Computed values

* VSnS4 [Imma], (110) surface, 9.8 Å film: r²SCAN+rVV10 (remark: doubtful) spin polarisation of the electronic states near the Fermi level 42.79 %
* Fe3Ge [Pm-3m, no. 221], Ta_Ge, 1 out of 8: r2SCAN meta-GGA energy of substitution 1.65 eV
* PdScP [Pnma, no. 62], (010) facet, 7.6 Å thick film: HSE06 hybrid DFT calculated band gap E_g 0.68 eV
* Au2Pd3NiTa2 [C222, no. 21]: EAM (force field) (remark: doubtful: it relaxed to a cell whose proportions differ from the given one's by over 8%) aggregate shear-wave velocity V_S 1.107 km/s, elastic Debye temperature θ_D 148.4 K
* BaRh4Sn6 [I-42m], (001) surface, 4.8 Å film: r2SCAN meta-GGA electronic density of states near the Fermi level (within about 0.2 eV) 0.529 states/eV per atom
* Cs2SnZn2Te4 [C2/m]: PET-MAD-S 1.6 (machine-learned potential) (remark: without LO-TO splitting) top zone-centre optical mode 191 cm-1
* HP-clinoenstatite MgSiO3, Fe_Si, 8.33% Fe-doped: r2SCAN meta-GGA (remark: doubtful: the cell isn't fully relaxed) calculated largest gap near E_F 2.139 eV, calculated ε(lowest unoccupied) − ε(highest occupied) 0.993 eV [lab value: undoped MgSiO3 (enstatite, Pbca): band gap 8.8 eV (300 K, normal-incidence specular reflectance)]
* PdZrHfMg [P4mm, no. 99], Ti_Hf, 1 out of 8: DFT (PBEsol) electronic density of states near the Fermi level (within about 0.4 eV) 0.604 states/eV per atom
* AgCu2 [I4/mmm], (110) surface, 5.7 Å film: mBEEF work function Φ 4.52 eV
* Ga3Ru2Mg3 [P-62m, no. 189]: rev-vdW-DF2 electronic density of states near the Fermi level (within about 0.4 eV) 0.487 states/eV per atom
* ordered BaIn2.5Al1.5 [P-4m2, no. 115], V_Al^× (4-fold site), 30-atom supercell, referenced to the pure elements: DFT (PBEsol) energy of formation 0.88 eV
* Ni7Mo [Fm-3m, no. 225], Pb_Mo, 1 out of 4: rVV10 electronic density of states near the Fermi level (within about 0.4 eV) 1.436 states/eV per atom, spin polarisation of the electronic states near the Fermi level -21.32 %, total spin magnetic moment of the cell 6.665 Bohr magnetons, largest single-site spin moment (m_max) 0.734 Bohr magnetons
* CsCl-type CaHg [Pm-3m], (110) surface, 13.1 Å film: DFT (PBEsol) electronic density of states near the Fermi level (within about 0.2 eV) 0.582 states/eV per atom
* AuCu2Sn3 [P-3m1], (10-10) surface, 7.3 Å film: r2SCAN meta-GGA electronic density of states near the Fermi level (within about 0.2 eV) 0.517 states/eV per atom
* PdCoTiZr, (110) film, film thickness ~8 Å, plane indexed on the ordered lattice, Fe replacing the outermost Co atoms: DFT (PBEsol) work function Φ 4.01 eV
* IrLaO4 [P21/c, no. 14]: DFT (PBEsol) volume per atom 13.0 Å3/atom